We ran vdW-DF2 on the (11-20) surface of CeGa2 (P6/mmm, no. 191) (4.2 Å film) and found that its N(E) within ~0.2 eV of EF is 2.809 states/eV per atom, its spin polarization near EF is 62.90 % and its largest atomic spin magnetic moment is 1.039 Bohr magnetons.
When a neutral missing Nb atom (site 1 of 6) in C2N5Nb6W (P1, no. 1) (28-atom cell, from the pure elements) is calculated with DFT-LDA (remark: doubtful: it includes the strain energy of another functional's geometry), the formation energy E_f is 4.68 eV.
When the (11-20) surface of RuTi4 (R-3m, no. 166) (8.8 Å film) is calculated with vdW-DF-cx, the work function Φ is 4.37 eV.
We ran DFT (r2SCAN) on Mn on the Rh site in Bi2Rh3S2 (R-3m, no. 166) (1 in 12) and found that its energy of substitution is -0.24 eV.
We ran DFT (PBEsol) on the (0001) surface of Ca4Pt2Pd (R-3m) (7.9 Å film) and found that its work function Φ is 2.50 eV.
When a neutral K interstitial in K3CuC4N4 (R3c) (48-atom cell) is calculated with SCAN+rVV10, the net μ_spin per cell is 1 Bohr magnetons and the largest atomic spin magnetic moment is 0.039 Bohr magnetons.
When a thin (010)-oriented layer of CaPb2Te3 (about 10 Å thick, with Zn for the outermost Ca) is calculated with hybrid DFT (HSE06), the IP is 4.82 eV.
When Fe on the Ru site in GePRu2Sr (I4mm, no. 107) (1 in 10) is calculated with HISS+SOC, the N(E) within ~0.4 eV of EF is 0.341 states/eV per atom.
We ran DFT-LDA on CaRuBN (P4/nmm) and found that its N(E) within ~0.4 eV of EF is 0.535 states/eV per atom.
We ran hybrid DFT (HSE06) on a neutral Nb-on-Co antisite defect in Co4NbRh (F-43m, no. 216) (24-atom cell, from the pure elements) (remark: doubtful: it includes the strain energy of another functional's geometry) and found that its formation energy E_f is 0.49 eV.
When the (100) surface of scheelite-type CsTcO4 (I41/a) (9.0 Å film) is calculated with hybrid DFT (HSE06), the IP is 8.35 eV.
When Ba2BiO6Yb (R-3, no. 148) is calculated with DFT (PBEsol), the N(E) within ~0.4 eV of EF is 1.540 states/eV per atom.
When Ga on the Sn site in S3SeSnTa (P3m1, no. 156) (1 in 4) is calculated with HSE12, the N(E) within ~0.4 eV of EF is 0.224 states/eV per atom.
We ran DFT (PBEsol) on the (001) surface of Sc2Ti2Sn2N (I4/mmm) (7.4 Å film) and found that its work function Φ is 3.72 eV.
When a neutral Sc-on-Na antisite defect (site 2 of 2) in Cl6LiNa2Sc (R3, no. 146) (40-atom cell, from the pure elements) is calculated with hybrid DFT (HSE06) (remark: doubtful: it includes the strain energy of another functional's geometry), the formation energy E_f is 1.50 eV.
When a neutral Sc vacancy (next to 4 In and 8 Sc) in Sc6InGa (P4/mmm) (32-atom cell) is calculated with hybrid DFT (HSE06), the N(E) within ~0.4 eV of EF is 1.081 states/eV per atom.